When the Y₂Zr₂O₇(011) surface in Amm2 is calculated with r²SCAN, the specific surface energy is 0.9 J/m2.
We ran r2SCAN+rVV10 on HfWO₅ in P2₁/c and found that its magnetic moment per atom is 0.0 Bohr magnetons per atom.
When Ni3Pd5Ag in I4mm is calculated with r²SCAN (remark: the magnetic order is undecided), the site magnetic moment (max.) is 1.11 μB and the magnitude of the spin polarisation of the Fermi-level density of states is 63 %.
When Mo₉Ge in C2/m is calculated with PBEsol, the density of states at the Fermi level is 0.56 per eV per atom.
We ran r²SCAN on Sc2ZrO5 in Cmcm and found that its calculated direct band gap is 5.14 eV.
When ZrNb₂Fe₅ in P6₃mc is calculated with r²SCAN, the volumetric mass density is 7.96 g/cm³, the formation energy with respect to competing phases is 50 meV/atom, the cohesive energy per atom is 5.28 eV/atom and the density of states at the Fermi level is 0.78 per eV per atom.
When Mn₃RuGaSb₅ in P2₁/c is calculated with r2SCAN+rVV10 (remark: the magnetic order is undecided), the site magnetic moment (max.) is 3.86 μB, the magnetic polarization J is 0.62 T, the magnitude of the spin polarisation of the Fermi-level density of states is 8 % and the lowest energy among non-FM spin configurations, referenced to FM is 0.0 meV per magnetic atom.
When La₆NbNi in Imma is calculated with r²SCAN, the formation energy is 0.0 eV/atom.
When MnFe₆Si in Cmmm is calculated with r²SCAN, the calculated band gap after filling with nitrogen is 0.00 eV.
We ran r²SCAN on Hf₂V₅Ni₃ in P-3m1 and found that its magnetic moment per atom is 0.0 Bohr magnetons per atom.
When Ag₂ZnPtS₄ in P2₁/c is calculated with r2SCAN+rVV10, the average volume per atom is 18 A^3/atom.
When Mg₃InN₃ in P2/m is calculated with r²SCAN, the volumetric mass density is 4.06 g/cm³, the formation energy with respect to competing phases is 48 meV/atom and the cohesive energy per atom is 3.77 eV/atom.
We ran r2SCAN+rVV10 on Ti5As2 in Cmmm and found that its volumetric mass density is 5.75 g/cm³, its formation energy with respect to competing phases is 39 meV/atom, its cohesive energy per atom is 5.19 eV/atom and its density of states at the Fermi level is 0.62 per eV per atom.
When Pr₂IrPt₃ in R-3m is calculated with isotropic Eliashberg theory in r2SCAN, the superconducting critical temperature T_c (isotropic Migdal–Eliashberg, r2SCAN) is 2.7 K.
We ran r2SCAN+rVV10 on Ge₃Sb₁₆Se₃₀ in P3m1 and found that its magnetic moment per atom is 0.0 Bohr magnetons per atom.
When ScNi₂Si₃ in I4/mmm is calculated with r²SCAN, the modulus of elasticity in shear is 84 GPa and the elastic modulus (E) is 212 GPa.